DFT results

ordered GaSe₀.₅S₀.₅ [No. 164], nanosheet, layer count 4
functional: HSE06@PBE
ionization potential: 6.01 eV

tetragonal TlInSe₂ [No. 140], Sn substituting for In (Sn_{In}), 1/8 substitution
functional: revTPSS
remark: doubtful: it includes the strain energy of another functional's geometry
substitutional energy: 0.87 eV